{"formula": "NaMnP", "sg": "P4/nmm, no. 129", "xc": "MACE-MPA-0 (machine-learned potential)", "volume [Å³ per atom]": 17.1}